First-principles data

| compound | space group | case | theory | result |
|---|---|---|---|---|
| delafossite CoPdO2 | - | +1.5% axial strain in the [0001] direction | WC | near-Fermi-level density of states (DOS, window half-width ≈ 0.2 eV) 0.197 states/eV per atom; Fermi velocity averaged over the Fermi surface 4.462 10⁵ m/s |
| ordered Ga0.6Al0.4As0.2Sb0.8 | R3m, #160 | - | revTPSS | near-Fermi-level density of states (DOS, window half-width ≈ 0.2 eV) 0.035 states/eV per atom |
| CoZr2 | I4/mcm, #140 | - | r2SCAN | near-Fermi-level density of states (DOS, window half-width ≈ 0.2 eV) 1.044 states/eV per atom |
| InMo4C2As | P-6m2, #187 | in the V4InC2As lattice | r2SCAN | near-Fermi-level density of states (DOS, window half-width ≈ 0.2 eV) 0.518 states/eV per atom |
| RhCo | Amm2, #38 | - | AM05 | near-Fermi-level density of states (DOS, window half-width ≈ 0.2 eV) 1.454 states/eV per atom; near-E_F spin polarization 13.82 %; largest local spin magnetic moment μ_spin 1.702 μB |
| SnZnPtRh | Pmmm, #47 | - | r2SCAN | near-Fermi-level density of states (DOS, window half-width ≈ 0.2 eV) 0.266 states/eV per atom; Drude plasma energy ħω_p averaged over directions 6.597 eV; mean ρ_0 × λ over crystal directions 11.70 10⁻¹⁶ Ω m² |
| Pt2Ni2CuRu3 | Fmmm | +2% biaxial strain in the (001) plane | PBEsol | near-Fermi-level density of states (DOS, window half-width ≈ 0.2 eV) 1.596 states/eV per atom; elastic strain energy 10.09 meV/atom; mean in-plane stress σ_∥ (positive = tensile) 6.059 GPa |
| Sc4As3Se | Pm-3m, #221 | - | LDA | near-Fermi-level density of states (DOS, window half-width ≈ 0.2 eV) 0.225 states/eV per atom; G_H 64.22 GPa; polycrystalline Young's modulus (Hill) 158.9 GPa; single-crystal elastic constant C11 236.3 GPa; single-crystal elastic constant C12 32.83 GPa; single-crystal elastic constant C44 46.79 GPa |